{"formula": "alpha-quartz germania", "sg": "P3₁21", "case": "interstitial Zn (Znᵢ) diffusion, path: the lowest for long-range travel along one line, charge +2", "xc": "DFT-r2SCAN", "remark": "a rival form or path lies close; not checked against measurements", "volume of migration, defined as +∂E_m/∂p [Å^3]": -1.2, "∂E_m/∂ε_biax in the (001) plane, tensile strain positive [meV/%]": -4, "(∂E_m/∂ε)_min over orientations, uniaxial stress along [100], tension positive [meV/%]": -16, "(∂E_m/∂ε)_max over orientations, uniaxial stress along [100], tension positive [meV/%]": 28}
{"formula": "Ni", "sg": "Fm-3m", "case": "Mn migration by the vacancy mechanism, path: the lowest for long-range travel, on Ni's site, paired with a vacancy of Ni", "xc": "RPBE", "remark": "a rival form or path lies close; this method missed its lab check", "volume of migration, defined as +∂E_m/∂p [Å^3]": 1.8, "rate of change of the diffusion barrier with equibiaxial tensile strain in the (111) plane, lowest value over orientations [meV/%]": -32, "maximum ∂E_m/∂ε_biax over orientations, (111) plane, tensile strain positive [meV/%]": -26, "(∂E_m/∂ε)_min over orientations, uniaxial stress along [100], tension positive [meV/%]": -78, "(∂E_m/∂ε)_max over orientations, uniaxial stress along [100], tension positive [meV/%]": 38}